Computed values

Fr2KH3 [Immm, orthorhombic]; r2SCAN+rVV10; mean Bader charge (Fr) 0.75 e; mean Bader charge (K) 0.80 e; mean Bader charge (H) -0.76 e
Co3(BO3)(PO4) [Cm]; r2SCAN+U; mean Bader charge (Co) 1.45 e; mean Bader charge (B) 2.42 e; mean Bader charge (P) 3.89 e; mean Bader charge (O) -1.52 e